First-principles data

formula, space group, theory, remark, result
MnAgTl₂Te₄, I4̄2m, PBEsol, -, lowest zone-center optical phonon frequency (negative if imaginary) 27.03 cm-1
MnAu3Cd, P21/m, SevenNet-0 (machine-learned potential), without LO-TO splitting, highest phonon wavenumber at q = 0 (without LO–TO splitting) 148 cm-1